Calculated properties

## monoclinic NaCuMnS₂ [P2/m]
r²SCAN results
magnetic moment per atom: 0.0 μB per atom

## MgGeO₃ ilmenite
r²SCAN results
magnetic moment per atom: 0.0 μB per atom

## tetragonal KZnSb [P4/nmm]
GGA-PBE results
magnetic moment per atom: 0.0 μB per atom

## hexagonal HgMo₃Te₃ [P6₃/m]
r²SCAN results
magnetic moment per atom: 0.0 μB per atom

## orthorhombic KNaNi₂F₆ [Pmc2₁]
r²SCAN results
magnetic moment per atom: 0.0 μB per atom

## triclinic KMn₂O₃(OH) [P1̄]
r2SCAN+U+rVV10 results
magnetic moment per atom: 0.0 μB per atom

## cubic Sr₂HfZrO₆ [Fm3̄m]
GGA-PBE results
magnetic moment per atom: 0.0 μB per atom

## Chevrel-phase SrMo₆S₈
GGA-PBE results
magnetic moment per atom: 0.0 μB per atom

## orthorhombic SrPb [Cmcm]
GGA-PBE results
magnetic moment per atom: 0.0 μB per atom

## orthorhombic CrF₂ [Cmce]
r2SCAN+U results
magnetic moment per atom: 0.0 μB per atom

## BaHfF6 [Pmma]
r2SCAN+rVV10 results
magnetic moment per atom: 0.0 μB per atom

## orthorhombic Lu₂NiSn₆ [Cmmm]
r²SCAN results
magnetic moment per atom: 0.0 μB per atom

## tetragonal Nb₂Fe₂SnTe [I4̄2d]
r2SCAN+rVV10 results
magnetic moment per atom: 0.0 μB per atom

## tetragonal Sc₂Rh₅AlB₂ [P4/mbm]
r²SCAN results
magnetic moment per atom: 0.0 μB per atom

## LiCaYMg [F-43m]
GGA-PBE results
magnetic moment per atom: 0.0 μB per atom

## hexagonal Th₂Re₃Mn [P6₃/mmc]
r²SCAN results
magnetic moment per atom: 0.0 μB per atom

## Pb(AsF6)F [P-1]
r²SCAN results
magnetic moment per atom: 0.0 μB per atom

## Cu2TiS2 [P-3m1]
r2SCAN+rVV10 results
magnetic moment per atom: 0.0 μB per atom

## hexagonal Cs₃NiS₃ [P6₃/m]
r²SCAN results
magnetic moment per atom: 0.0 μB per atom

## trigonal Fe₂In₂O₅(OH)₂ [P3̄m1]
r²SCAN results
magnetic moment per atom: 0.0 μB per atom

## tetragonal Ca₂Pd₂In [P4/mbm]
r²SCAN results
magnetic moment per atom: 0.0 μB per atom

## Li2CrO3 [Cmc21]
r2SCAN+U results
magnetic moment per atom: 0.3 μB per atom

## triclinic Li₃Cu₃V₂O₈ [P1]
r²SCAN results
magnetic moment per atom: 0.0 μB per atom

## rhombohedral Ru₂Se₃Br [R3̄]
r²SCAN results
magnetic moment per atom: 0.0 μB per atom